Simulation summary

At the PBE+D3(BJ) level, As₂SSeCl₂ [P2₁/m, no. 11] shows a mean Cl–neighbor distance (2 nearest neighbors) of 2.671 Å.

At the vdW-DF-C09 level, the (010) facet of lautite (CuAsS) (7.7 Å film) shows a N(E) within ~0.2 eV of E_F of 0.317 states/eV per atom.

At the HSE06 hybrid DFT level, the (010) surface of ScCu2InO4 [C2/m] (6.4 Å film) shows an E_vac − E_CBM of 3.08 eV.

In experiments on PbTe (Fm-3m), the electron affinity is 4.6 eV. At the optB88-vdW level, the rocksalt PbTe(001) surface (16.1 Å film) shows an E_vac − E_CBM of 4.00 eV.

According to GGA-PBEsol, the AgAu₂(010) surface [Immm, no. 71] (10.2 Å film) has a specific surface energy of 1.18 J m⁻².

According to r2SCAN meta-GGA, a nanosheet of SnPtS₄ [C2/m, no. 12] (1 layer) has an E_vac − E_CBM of 4.95 eV.

According to MACE-MPA-0+D3(BJ) (machine-learned potential), the (11-20) surface of GaAlN2 [P3m1] (6.3 Å film) has a specific surface energy of 2.20 J m⁻².

At the GGA-PBE level, a sheet of In3Ga3Se2STe3 (remark: doubtful) shows an E_vac − E_CBM of 4.41 eV.

According to r²SCAN+rVV10, a neutral Ge vacancy in HfGeTe4 [Cmc21] (36-atom cell, from the pure elements) (remark: doubtful: it includes the strain energy of another functional's geometry) has a formation energy of 1.33 eV.

At the GGA-PBE level, the AlCu₂InO₄(11-20) surface [P-3m1, no. 164] (7.8 Å film) shows an E_vac − E_VBM of 4.55 eV.

According to GGA-PBE, the (10-10) surface of Fe2Si [P-3m1] (6.8 Å film) has an electron work function of 4.60 eV.

According to PBE+D3(BJ), bromine replacing selenium (next to 3 Ti) in TiSnSe₄ [P-3m1, no. 164] (1 in 16) has a ΔE_sub of -0.63 eV.

At the HSE06 hybrid DFT level, VCoNiSi3 [R3m] shows a computed largest eigenvalue gap in the neighborhood of the Fermi level of 0.736 eV and a computed highest occupied to lowest unoccupied eigenvalue gap of 0.736 eV.

According to GGA-PBE, the Hf₂ZrC₃(10-10) surface [P-3m1, no. 164] (8.6 Å film) has a N(E) within ~0.2 eV of E_F of 0.642 states/eV per atom.

At the DFT-LDA level, a nanosheet of HfSeTe [Cm, no. 8] (2 layers) shows a computed band-gap energy of 0.00 eV.

At the rVV10 level, a nanosheet of Ga₂AsI [Cm, no. 8] (1 layer) shows a cleaving energy of 0.32 J m⁻².

According to HSE06@PBE, neutral tellurium on the sulfur site in Zn₃SSeTe [P3m1, no. 156] (24-atom cell) has a computed largest eigenvalue gap in the neighborhood of the Fermi level of 1.453 eV and a computed highest occupied to lowest unoccupied eigenvalue gap of 1.453 eV.

According to GGA-PBE, a neutral F interstitial in Mg4S2SeTe [P3m1] (32-atom cell) (remark: doubtful: the moment doesn't fit the electron count, so bands are partly filled on this k-mesh) has a computed largest eigenvalue gap in the neighborhood of the Fermi level of 1.441 eV and a computed highest occupied to lowest unoccupied eigenvalue gap of 0.000 eV.

According to GGA-PBE, ordered Ga₀.₇₅Al₀.₂₅Sb [Pm, no. 6] has an a of 10.47 Å, a unit cell dimension b of 4.393 Å and a c of 10.48 Å.

At the MACE-MPA-0 (machine-learned potential) level, YZnPO [R-3m] shows a volume of 16.9 Å³/atom.

According to GGA-PBEsol, indium replacing silicon (next to 4 C) in Si₄C₃Ge [Amm2, no. 38] (1 in 16) has an a of 3.187 Å, a unit cell dimension b of 6.730 Å, a c of 9.592 Å, a ⟨d⟩ from the doped site to its 4 NNs of 2.267 Å and a relative variation of the volume per atom of 2.766 %.

At the DFT-LDA level, a nanosheet of ordered MoS₁.₅Se₀.₅ [C2/m, no. 12] (1 layer) (remark: doubtful) shows an E_vac − E_VBM of 5.63 eV.

At the r²SCAN+rVV10 level, a nanosheet of Ge₂Bi₃SbTe₈ [Pm, no. 6] (2 layers) (remark: doubtful) shows an E_vac − E_VBM of 4.94 eV.

At the GGA-PBE level, nitrogen replacing oxygen (next to 6 Mg) in ordered Mg₀.₇₅Zn₀.₂₅O [Pm-3m, no. 221] (1 in 16) (remark: doubtful: the moment doesn't fit the electron count, so bands are partly filled on this k-mesh) shows a computed largest eigenvalue gap in the neighborhood of the Fermi level of 2.195 eV and a computed highest occupied to lowest unoccupied eigenvalue gap of 0.000 eV.